Calculated properties

Within optB88-vdW//rev-vdW-DF2, the HCHO adsorbate on Rh(111) precovered with acetylacetonate (acac) at an areal density of 1.9 nm⁻² (1.57 nm² cell, acac: acetylacetonate) (remark: the same calculation in rev-vdW-DF2 missed its lab check on clean surfaces; the clean surface's cell may differ in width) is found to have a ΔΔE_ads vs. clean surface (positive = weaker binding) of -0.03 eV.
SiH3Cl adsorbed on Si-terminated CoSi2(111) precovered with 0.7 iPr-dad per nm² (1.49 nm² cell, iPr-dad: 1,4-diisopropyl-1,4-diazabutadiene) was studied in rev-vdW-DF2 (remark: this method missed its lab check on clean surfaces; the clean surface's cell may differ in width), where its ΔΔE_ads vs. clean surface (positive = weaker binding) equals -0.10 eV.